crystal  symmetry  case  functional  result
Y3Ir2AgIn3  #189  -  PET-OMat-S (machine-learned potential)  Hill-averaged shear modulus GH 31.19 GPa; E_VRH 83.83 GPa; c11 132.5 GPa; c12 66.51 GPa; c13 79.23 GPa; c33 97.50 GPa
Cd2Zn3TeSSe3  Pm  -  DFT-PBEsol  V/N 25.0 Å3/atom
dehydroxylated pyrophyllite (Al2Si4O11)  P-1  sheet, 1 layer  HSE06+D3  cleavage energy Ecl 0.18 J/m^2
Al4AsSb3  I-42m  neutral Sb vacancy (site 3 of 3), 32-atom cell, from the pure elements  DFT-PBEsol  formation energy E_f 3.43 eV